DFT results

| compound | system | theory | remark | effective correlation energy U [eV] |
|---|---|---|---|---|
| interstitial O in amorphous InGaZnO4 of low density (5.53 g/cm³) | at a site where it rests at charge 0 as a peroxide ion, with O bonded to Zn at 1.89 Å, In at 2.10 Å, and O bonded to Ga at 1.88 Å, Zn at 2.13 Å | HISS | a learned potential made the glass; not checked against measurements, and a related check on crystals missed; a single hole may be bound too weakly; one site in one model; includes a lasting rearrangement of the glass | -0.83 |